Computed values

Task: estimate the rev-vdW-DF2 result for the band of the scissor of CH2 bonded to C and N (mixed with the antisymmetric deformation of CH3 bonded to C; one mode per cell) at the reacting site after the step Si-H* + Hf(NEtMe)4 → Si-NEtMe* + HfH(NEtMe)3 on H-passivated Si(100)-2×1 surface made up of H–Si–Si–H dimers (1.2 nm² cell) (remark: the product may have lower forms).
Answer: ω_harm 1416 1/cm

Task: estimate the rev-vdW-DF2 result for the band of the Si-O stretch of O bonded to Hf and Si (mixed with the Hf-O stretch of O bonded to Hf and Si; one mode per cell) at the reacting site before the step O-HfCl3* + H2O → O-HfCl2(OH)* + HCl (earlier: HfCl4 binds at O-H and loses Cl as HCl) on SiO2(101) (α-cristobalite, 4.9 single silanols/nm²) (1.6 nm² cell) (remark: such values missed their lab check in r2SCAN+rVV10).
Answer: ω_harm 997 1/cm